Computed values

compound, symmetry, case, theory, remark, result
marcasite-type osmium ditelluride (100) surface, -, thickness t = 10.5 Å, MS-PBEl, doubtful: it includes the strain energy of another functional's geometry, surface energy 1.67 J/m²
cubic ferrous molybdate (FeMoO₄), "F4̄3m, no. 216", "As_{O}, substituted fraction x = 1/16", GGA-PBEsol, -, lattice constant a 8.561 Å; mean distance from the doped site to its 2 nearest neighbours 2.270 Å; change in volume per atom 4.373 %
tetragonal strontium magnesium tin germanide (Sr₂Mg₄SnGe₃), "P4̄m2, no. 115", "neutral Vac_{Mg} (site 2 of 3), 30-atom supercell, referenced to the pure elements", r2SCAN+SOC, -, formation energy 2.31 eV
Ni6SiS2, I4mm, "(100) surface, 6.9 Å film", SG4, doubtful: it includes the strain energy of another functional's geometry, surface energy 1.42 J/m²
monoclinic Pb₅S₂Te₃, "C2/m, no. 12", "Bi_{Te} (site 1 of 2), substituted fraction x = 1/9", GGA-PBEsol, -, substitution energy 1.59 eV
Ti3Si2, P4/mbm, -, PBEsol+DMFT, -, largest lasting moment of a d shell in the paramagnet 0.195 μB; largest instantaneous moment of a d shell 1.648 μB; mass enhancement of the quasiparticles 1.182
Ta4Nb, I4/m, "neutral Ta-on-Nb antisite, 25-atom cell", TM, -, density of states within about 0.4 eV of the Fermi level 1.339 states/eV per atom
rhombohedral Ba₆RhPd₂Au intermetallic, "R3, no. 146", "neutral Vac_{Pd} (next to 6 Ba and 1 Rh), 30-atom supercell, referenced to the pure elements", r2SCAN+SOC, doubtful: it includes the strain energy of another functional's geometry, formation energy 0.70 eV